Simulation summary

1. cubic In2O3, N replacing O (N_O), net charge +3 e, 2 unpaired e⁻, N relaxed away from the ideal site: r2SCAN N displacement from the ideal lattice site 0.90 Å
2. m-ZrO2, N replacing O (N_O), 3-fold O site, q = -1: r2SCAN N displacement from the ideal lattice site 0.04 Å
3. sapphire (Al2O3), N replacing O (N_O), zero net charge, N↑ − N↓ = 1: r2SCAN N displacement from the ideal lattice site 0.04 Å